Task: estimate the r²SCAN result for an isolated Fe solute atom in Ti2ZrC2 (R-3m).
Answer: solution enthalpy ΔH_sol of iron 0.87 eV, Fe solution enthalpy at saturation 1.27 eV and volume change per Fe solute atom 4.5 Å3

Task: estimate the r²SCAN result for an isolated Fe solute atom in pentaniobium trisilicide (I4/mcm).
Answer: solution enthalpy ΔH_sol of iron 0.24 eV, Fe solution enthalpy at saturation 0.44 eV and volume change per Fe solute atom -5.8 Å3

Task: estimate the r²SCAN result for an isolated Fe solute atom in MoTi4C4 (I4/m).
Answer: solution enthalpy ΔH_sol of iron 0.78 eV, Fe solution enthalpy at saturation 0.78 eV and volume change per Fe solute atom -2.5 Å3

Task: estimate the r²SCAN result for an isolated Fe solute atom in Zr7N8 (P-1).
Answer: solution enthalpy ΔH_sol of iron 0.94 eV, Fe solution enthalpy at saturation 0.94 eV and volume change per Fe solute atom -2.3 Å3

Q: What does PBEsol give for an isolated Fe solute atom in Ti5ZrC3 (C2/m)?
A: The solution enthalpy ΔH_sol of iron is 0.73 eV, the Fe solution enthalpy at saturation is 1.63 eV and the volume change per Fe solute atom is 9.4 Å3.

Task: estimate the r²SCAN result for an isolated Fe solute atom in ordered Hf0.5Ti0.5C (R-3m).
Answer: solution enthalpy ΔH_sol of iron 2.20 eV, Fe solution enthalpy at saturation 2.20 eV and volume change per Fe solute atom -3.0 Å3

Q: What does r²SCAN give for an isolated Fe solute atom in Al2Hf6N (Fm-3m)?
A: The solution enthalpy ΔH_sol of iron is 0.44 eV, the Fe solution enthalpy at saturation is 0.81 eV and the volume change per Fe solute atom is -2.0 Å3.

Task: estimate the PBEsol result for an isolated Fe solute atom in Hf6N (P-31m).
Answer: solution enthalpy ΔH_sol of iron 1.01 eV, Fe solution enthalpy at saturation 1.67 eV and volume change per Fe solute atom 8.8 Å3

Task: estimate the r²SCAN result for an isolated Fe solute atom in Ru5Si3 (Pbam).
Answer: solution enthalpy ΔH_sol of iron -0.03 eV, Fe solution enthalpy at saturation 0.58 eV and volume change per Fe solute atom -0.6 Å3

Q: What does r²SCAN give for an isolated Fe solute atom in NaCl-type lanthanum monosulphide?
A: The solution enthalpy ΔH_sol of iron is 1.40 eV, the Fe solution enthalpy at saturation is 1.40 eV and the volume change per Fe solute atom is 6.7 Å3.

Q: What does LDA give for an isolated Fe solute atom in Ti5HfN5 (C2/m)?
A: The solution enthalpy ΔH_sol of iron is 2.32 eV, the Fe solution enthalpy at saturation is 2.58 eV and the volume change per Fe solute atom is -3.6 Å3.